First-principles data

DFT (PBEsol) gives ordered Sr0.25Ca0.75S in Pm-3m, no. 221 a highest phonon frequency at q = 0 for the cell used in the calculation of 267.7 cm^-1 and an enthalpy of mixing ΔH_mix from the Fm-3m end members SrS and CaS of 24.20 meV atom⁻¹.
PET-OMAD-S (machine-learned potential) predicts that Ca3N4SrZn2 in Amm2, no. 38 has a highest phonon frequency at q = 0 for the cell used in the calculation of 686.2 cm^-1 and an enthalpy of mixing ΔH_mix from the I4/mmm end members Ca2ZnN2 and Sr2ZnN2 of 22.42 meV atom⁻¹.
EAM (force field) predicts that Ag3AuMg4 in Im-3m, no. 229 has a highest phonon frequency at q = 0 for the cell used in the calculation of 268.9 cm^-1 and an enthalpy of mixing ΔH_mix from the Pm-3m end members MgAg and MgAu of 3.042 meV atom⁻¹.
DFT (PBEsol) predicts that ordered Zr0.5Ti0.5O2 in I-4m2, no. 119 has a highest phonon frequency at q = 0 for the cell used in the calculation of 831.0 cm^-1.
DFT (PBEsol) gives CsCl-type RuSi in Pm-3m, no. 221 a highest phonon frequency at q = 0 for the cell used in the calculation of 326.0 cm^-1, a Hill-averaged Poisson ratio of 0.313, a longitudinal sound velocity vl (polycrystalline) of 7.062 km/s, an aggregate shear-wave velocity VS of 3.686 km/s and a θD from elastic constants of 531.4 K.
PET-OMAD-S (machine-learned potential) gives GeO8Pb3 in Immm, no. 71 a highest phonon frequency at q = 0 for the cell used in the calculation of 660.8 cm^-1 and an enthalpy of mixing ΔH_mix from the P42/mnm end members PbO2 and GeO2 of 56.23 meV atom⁻¹.
PET-OMat-S (machine-learned potential) gives As4BaPd4Sr in Cmmm, no. 65 a highest phonon frequency at q = 0 for the cell used in the calculation of 177.9 cm^-1.
PET-OMAD-S (machine-learned potential) predicts that H8Nb3Ti in Pm-3m, no. 221 has a highest phonon frequency at q = 0 for the cell used in the calculation of 1285 cm^-1 and an enthalpy of mixing ΔH_mix from the Fm-3m end members TiH2 and NbH2 of -5.360 meV atom⁻¹.
DFT (PBEsol) gives B3 AlP a highest phonon frequency at q = 0 for the cell used in the calculation of 433.9 cm^-1.
PET-OMAD-S (machine-learned potential) predicts that BiLa4Sb3 in Pm-3m, no. 221 has a highest phonon frequency at q = 0 for the cell used in the calculation of 105.3 cm^-1 and an enthalpy of mixing ΔH_mix from the Fm-3m end members LaSb and LaBi of -1.814 meV atom⁻¹.
DFT (PBEsol) predicts that AlAs has a highest phonon frequency at q = 0 for the cell used in the calculation of 383.0 cm^-1.
DFT (PBEsol) predicts that half-Heusler AgAsMg has a highest phonon frequency at q = 0 for the cell used in the calculation of 221.2 cm^-1 and a Hill-averaged Poisson ratio of 0.420.
DFT (PBEsol) gives ordered LiI0.875Cl0.125 in Fm-3m, no. 225 a highest phonon frequency at q = 0 for the cell used in the calculation of 340.4 cm^-1, a Hill-averaged Poisson ratio of 0.262, a longitudinal sound velocity vl (polycrystalline) of 3.200 km/s, an aggregate shear-wave velocity VS of 1.816 km/s and a θD from elastic constants of 206.1 K.
DFT-LDA predicts that B2 AgMg in Pm-3m, no. 221 has a highest phonon frequency at q = 0 for the cell used in the calculation of 256.9 cm^-1, a Hill-averaged Poisson ratio of 0.320, a longitudinal sound velocity vl (polycrystalline) of 4.439 km/s, an aggregate shear-wave velocity VS of 2.286 km/s and a θD from elastic constants of 296.5 K.
DFT (PBEsol) gives ordered LiI0.5Cl0.5 in P4/mmm, no. 123 a highest phonon frequency at q = 0 for the cell used in the calculation of 422.8 cm^-1.
DFT (PBEsol) predicts that ordered Ta0.25Nb0.75C in Pm-3m, no. 221 has a highest phonon frequency at q = 0 for the cell used in the calculation of 602.0 cm^-1 and an enthalpy of mixing ΔH_mix from the Fm-3m end members TaC and NbC of -2.503 meV atom⁻¹.